Simulation summary

α-cristobalite SiO$_{2}$(101) with 4.9 Q³ silanols/nm², surface O atom (bonded to H and Si, and to Hf of the adsorbate; donating an H bond to O; 0.1 Å below the adsorbate-free surface's top heavy atom) beside the adsorbed product of the step O-H* + HfBr4 → O-HfBr3* + HBr, surface coverage 0.61 nm⁻² by PBEsol ΔSCF on r2SCAN+rVV10 geometries (remark: its lab check passed, but had no case like this; the product may have lower forms) => oxygen 1s ionisation energy referred to the adsorbate-free surface's vacuum level after calibration against a single measured line 539.14 eV, oxygen 1s core-electron binding energy shift (ΔCEBE) from the same level in the substrate 1.19 eV